Simulation summary

alpha-Y2TiO5 was studied in r²SCAN, where its vib. free energy (50 K) equals 67 meV per atom, its vib. free energy (100 K) equals 65 meV per atom, its vib. free energy (200 K) equals 58 meV per atom, its vib. free energy (298 K) equals 42 meV per atom, its vib. free energy (600 K) equals -41 meV per atom and its vib. free energy (1000 K) equals -207 meV per atom.
Within r²SCAN, B2 ZrRu (space group Pm-3m, cubic) is found to have a vib. free energy (50 K) of 32 meV per atom, a vib. free energy (100 K) of 29 meV per atom, a vib. free energy (200 K) of 13 meV per atom, a vib. free energy (298 K) of -15 meV per atom, a vib. free energy (600 K) of -141 meV per atom and a vib. free energy (1000 K) of -369 meV per atom.
Within r²SCAN, Sc4Ir7Si6 (space group Im-3m, cubic) is found to have a vib. free energy (50 K) of 41 meV per atom, a vib. free energy (100 K) of 38 meV per atom, a vib. free energy (200 K) of 23 meV per atom, a vib. free energy (298 K) of -2 meV per atom, a vib. free energy (600 K) of -118 meV per atom and a vib. free energy (1000 K) of -332 meV per atom.
Li3SrMnN3 (space group R-3, rhombohedral) was studied in r²SCAN, where its vib. free energy (50 K) equals 71 meV per atom, its vib. free energy (100 K) equals 70 meV per atom, its vib. free energy (200 K) equals 63 meV per atom, its vib. free energy (298 K) equals 49 meV per atom, its vib. free energy (600 K) equals -29 meV per atom and its vib. free energy (1000 K) equals -188 meV per atom.